Simulation summary

[PET-OMat-S (machine-learned potential)] HfMoN₂ (P-6m2): elastic stiffness coefficient c44 = 117.9 GPa, Hill-averaged Poisson ratio = 0.310, polycrystalline P-wave velocity = 6.214 km/s, shear sound speed (polycrystalline) = 3.260 km/s, θ_D from the mean sound velocity = 491.8 K